## amorphous InGaZnO4 of low density (4.75 g/cm³), O atom (of a hydroxyl; neighbours Zn at 2.05 Å (which has 4 O), In at 2.10 Å (5 O), Zn at 2.10 Å (4 O); H at 1.042 Å; 1.04 Å from the defect) at interstitial H (charge +1; as a hydroxyl; nearest metals Zn at 2.5 Å, In at 2.6 Å, Ga at 2.6 Å, Zn at 2.6 Å and Zn at 2.8 Å)
r²SCAN ΔSCF results
remark: a learned potential made the glass; includes a lasting rearrangement of the glass; without the cell's charged background, about 0.2 eV higher per unit of positive charge
O 1s XPS binding energy shift vs. the mean over O atoms in the defect-free film: 0.92 eV